Calculated properties

Crystal  Symmetry  System  Method  Remark  Surface energy per unit area [J m-2]
Sc5Pt4Sn  P4/mmm  (101) surface, 12.8 Å film  PET-OMat-S (machine-learned potential)  -  1.36
MgAg<sub>3</sub> intermetallic  P6<sub>3</sub>/mmc  (0001)-oriented surface, film thickness 9.5 Å  HSE06  doubtful: it includes the strain energy of another functional's geometry  0.82
TiRh<sub>2</sub>Sn intermetallic  I4/mmm  (100)-oriented surface, film thickness 6.1 Å  PET-MAD-S 1.6 (machine-learned potential)  -  1.85
BaAu3Ge  I4mm  (100) surface, 4.7 Å film  r²SCAN+SOC  doubtful: it includes the strain energy of another functional's geometry  0.70
MgGa2Al2  I4/mmm  (100) surface, 10.3 Å film  rMS-RPBEl  doubtful: it includes the strain energy of another functional's geometry  0.79
InAlPSb  P3m1  (11-20) surface, 8.5 Å film  PBEsol+D3(BJ)  doubtful: it includes the strain energy of another functional's geometry  0.70
Ta<sub>5</sub>Mo<sub>4</sub> intermetallic  I4/mmm  (110)-oriented surface, film thickness 6.8 Å  MACE-MPA-0 (machine-learned potential)  -  2.68
tantalum germanide (Ta<sub>2</sub>Ge)  Pnma  (100)-oriented surface, film thickness 13.6 Å  r²SCAN+SOC  doubtful: it includes the strain energy of another functional's geometry  3.14
ScGeTaO6  P42nm  (100) surface, 7.0 Å film  GAM  doubtful: it includes the strain energy of another functional's geometry  0.81
strontium ruthenium iridium silicide (SrRuIrSi<sub>2</sub>)  I-4m2  (100)-oriented surface, film thickness 12.5 Å  r²SCAN+SOC  -  1.87
IrB<sub>2</sub> (iridium diboride)  Pmmn  (100)-oriented surface, film thickness 6.3 Å  r2SCAN  -  1.88
Au<sub>3</sub>Cu<sub>3</sub>Ga intermetallic  P6<sub>3</sub>/m  (0001)-oriented surface, film thickness 4.5 Å  SevenNet-0 (machine-learned potential)  -  0.73
scandium telluride (Sc<sub>3</sub>Te<sub>4</sub>)  C2/m  (001)-oriented surface, film thickness 12.6 Å  HSE06  doubtful: it includes the strain energy of another functional's geometry  0.95
SrMgPd intermetallic  Pnma  (100)-oriented surface, film thickness 7.5 Å  mBEEF  doubtful: it includes the strain energy of another functional's geometry  0.78
RbMgMnCl6  C2  (100) surface, 6.5 Å film  r²SCAN+rVV10  -  0.22
PtPd<sub>2</sub>Au intermetallic  R-3m  (11-20)-oriented surface, film thickness 11.1 Å  optB88-vdW  doubtful: it includes the strain energy of another functional's geometry  1.76
Cu<sub>2</sub>GeS<sub>3</sub> (copper germanium sulfide)  Imm2  (010)-oriented surface, film thickness 22.1 Å  r2SCAN  -  0.38
TaW2MoP4  P-6m2  (11-20) surface, 6.5 Å film  PBEsol  -  2.69
Mg<sub>3</sub>IrAu<sub>2</sub> intermetallic  P4/mmm  (110)-oriented surface, film thickness 4.4 Å  optB86b-vdW  doubtful: it includes the strain energy of another functional's geometry  1.31
TiAu<sub>2</sub> intermetallic  I4/mmm  (101)-oriented surface, film thickness 9.5 Å  r²SCAN+D3(BJ)-ATM  -  2.17
ScRu<sub>3</sub>Sn<sub>2</sub> intermetallic  P-3m1  (10-10)-oriented surface, film thickness 7.8 Å  HSE06  doubtful: it includes the strain energy of another functional's geometry  2.29
Ta2Mo9  P-1  (001) surface, 13.6 Å film  HSE06  doubtful: it includes the strain energy of another functional's geometry  3.78
SrCaInN  Cmcm  (001) surface, 9.9 Å film  HSE06  doubtful: it includes the strain energy of another functional's geometry  0.63
Zr<sub>3</sub>IrRh<sub>2</sub>Zn<sub>3</sub> intermetallic  P-62m  (10-10)-oriented surface, film thickness 12.6 Å  HSE06  doubtful: it includes the strain energy of another functional's geometry  1.85
MoCo<sub>2</sub> intermetallic  Cmcm  (001)-oriented surface, film thickness 4.1 Å  SevenNet-l3i5 (machine-learned potential)  -  2.55
BaNiGe  Cmce  (001) surface, 3.9 Å film  r²SCAN+rVV10  -  1.10
Pd2Au2AgCu2  C2/m  (001) surface, 5.9 Å film  BEEF-vdW  -  1.18
W<sub>2</sub>Al intermetallic  P-3m1  (11-20)-oriented surface, film thickness 6.6 Å  SevenNet-l3i5 (machine-learned potential)  -  2.73
tantalum niobium carbide (TaNbC<sub>2</sub>)  P4/nmm  (100)-oriented surface, film thickness 4.7 Å  r²SCAN+SOC  doubtful: it includes the strain energy of another functional's geometry  3.48
magnesium mercury selenide (Mg<sub>2</sub>HgSe<sub>3</sub>)  Cc  (010)-oriented surface, film thickness 19.1 Å  rev-vdW-DF2  doubtful: it includes the strain energy of another functional's geometry  0.44
Mg4AgGa5  P4/mmm  (101) surface, 11.9 Å film  HSE06  doubtful: it includes the strain energy of another functional's geometry  0.74
SnPb<sub>4</sub>Se<sub>2</sub>Te<sub>3</sub>(010) slab  Imm2  film thickness 12.6 Å  HISS  doubtful: it includes the strain energy of another functional's geometry  0.10